Computed values

When double perovskite ErBa2SbO6 is calculated with r2SCAN meta-GGA, the ε(0) is 20.5.
When Al2WO6 (space group P-31m) is calculated with r2SCAN meta-GGA, the ε(0) is 24.3.
When Ba2CoRuO6 (space group C2/m) is calculated with r2SCAN+U and HSE06, the ε(0) is 23.3.
We ran r2SCAN meta-GGA on SnAg2GeS4 (space group Pmn2_1) and found that its ε(0) is 15.4.
We ran r2SCAN and r2SCAN+rVV10 on BiMgSr2Sb (space group Cmc2_1) and found that its ε(0) is 15.4.
When Nd2Ti2O5S2 (space group I4/mmm) is calculated with r2SCAN meta-GGA, the ε(0) is 85.9.
We ran r2SCAN and r2SCAN+rVV10 on BaMg2Sb2 (space group P-3m1) and found that its ε(0) is 14.3.
We ran r2SCAN and r2SCAN+rVV10 on SiSe2 (space group P2_1/c) and found that its ε(0) is 6.6.